Calculated properties

Crystal & Symmetry & System & Functional & Remark & Result & lab value \\
\hline
hcp Co & - & - & PBE & - & density of states within about 0.2 eV of the Fermi level 0.837 states/eV per atom; mean Fermi velocity 3.746 10⁵ m/s; spin polarisation near the Fermi level -61.44 %; largest spin moment on one atom 1.660 μB & ordered moment = 1.72 μB (for Co, 0 K, neutron diffraction) \\
Hf$_{2}$Ni$_{3}$Si$_{4}$ & Cmce & +2% biaxial strain in the (001) plane & PBE & - & density of states within about 0.4 eV of the Fermi level 0.423 states/eV per atom; energy relative to the unstrained cell 10.25 meV/atom; mean in-plane stress, positive in tension 5.830 GPa & - \\
C$_{2}$SiTi & P3m1 & on the lattice of HfSiC2 & PBEsol & doubtful & mean electron mass 1.12 electron masses & - \\
Ga5AlAsSb5 & Cm & - & SevenNet-0 (machine-learned potential) & - & energy of formation -0.17 eV per atom & - \\